Computed values

At the DD-PBE0 level, SnGeSe4 [No. 82] ((1+1) SL) shows an E_onset (α = 10 μm⁻¹) of 2.745 eV, a reflectance R at λ = 589 nm of 23.87 %, a n(589 nm) of 2.910, an extinction coefficient k at 589 nm of 0.000, a n(193 nm) of 1.978 and an extinction coefficient k at 193 nm of 1.781.

At the mTASK level, Zn2Cd2S2SeTe [No. 5] ((1+1) SL) shows an E_onset (α = 10 μm⁻¹) of 3.876 eV, a reflectance R at λ = 589 nm of 16.21 %, a n(589 nm) of 2.348, an extinction coefficient k at 589 nm of 0.000, a n(193 nm) of 2.453 and an extinction coefficient k at 193 nm of 1.297.

At the HSE06 level, AlGaTe3 [No. 44] ((1+1) SL) shows an E_onset (α = 10 μm⁻¹) of 3.138 eV, a reflectance R at λ = 589 nm of 22.39 %, a n(589 nm) of 2.796, an extinction coefficient k at 589 nm of 0.043, a n(193 nm) of 1.820 and an extinction coefficient k at 193 nm of 2.199.

According to r2SCAN, LaAuO3 [No. 40] has an E_onset (α = 10 μm⁻¹) of 2.835 eV, a reflectance R at λ = 589 nm of 19.98 %, a n(589 nm) of 2.617, an extinction coefficient k at 589 nm of 0.002, a n(193 nm) of 1.999 and an extinction coefficient k at 193 nm of 0.932.

According to PBEsol, Zn2Cd2SeTe3 [No. 160] ((2+2) SL) has an E_onset (α = 10 μm⁻¹) of 2.188 eV, a reflectance R at λ = 589 nm of 31.11 %, a n(589 nm) of 3.474, an extinction coefficient k at 589 nm of 0.395, a n(193 nm) of 1.436 and an extinction coefficient k at 193 nm of 2.333.

According to HSE06, ZrSnSi2O8 [No. 82] ((1+1) SL) has an E_onset (α = 10 μm⁻¹) of 5.495 eV, a reflectance R at λ = 589 nm of 10.39 %, a n(589 nm) of 1.952, an extinction coefficient k at 589 nm of 0.000, a n(193 nm) of 2.245 and an extinction coefficient k at 193 nm of 0.295.

According to vdW-DF2, Mg3ZnSe2S2 [No. 35] ((1+1) SL) has an E_onset (α = 10 μm⁻¹) of 3.189 eV, a reflectance R at λ = 589 nm of 19.80 %, a n(589 nm) of 2.603, an extinction coefficient k at 589 nm of 0.027, a n(193 nm) of 2.031 and an extinction coefficient k at 193 nm of 1.571.

At the sX-LDA level, K2Na2PoTe [No. 129] ((2+2) SL) shows an E_onset (α = 10 μm⁻¹) of 3.021 eV, a reflectance R at λ = 589 nm of 17.85 %, a n(589 nm) of 2.444, an extinction coefficient k at 589 nm of 0.195, a n(193 nm) of 1.028 and an extinction coefficient k at 193 nm of 1.523.

At the RS-DDH level, wurtzite-derived Mg2PN3 shows an E_onset (α = 10 μm⁻¹) of 6.992 eV, a reflectance R at λ = 589 nm of 9.871 %, a n(589 nm) of 1.916, an extinction coefficient k at 589 nm of 0.000, a n(193 nm) of 2.327 and an extinction coefficient k at 193 nm of 0.002.

According to HSE06, Ca2ZnCdP2 [No. 8] ((1+1) SL) has an E_onset (α = 10 μm⁻¹) of 2.419 eV, a reflectance R at λ = 589 nm of 33.26 %, a n(589 nm) of 3.721, an extinction coefficient k at 589 nm of 0.121, a n(193 nm) of 1.131 and an extinction coefficient k at 193 nm of 1.972.

According to mTASK, Al2SeSBr2 [No. 6] has an E_onset (α = 10 μm⁻¹) of 6.632 eV, a reflectance R at λ = 589 nm of 8.878 %, a n(589 nm) of 1.849, an extinction coefficient k at 589 nm of 0.000, a n(193 nm) of 2.448 and an extinction coefficient k at 193 nm of 0.099.

At the evGW0@PBEsol level, CuBS2 [I-42d] shows an E_onset (α = 10 μm⁻¹) of 3.724 eV, a reflectance R at λ = 589 nm of 23.41 %, a n(589 nm) of 2.874, an extinction coefficient k at 589 nm of 0.000, a n(193 nm) of 2.058 and an extinction coefficient k at 193 nm of 1.466.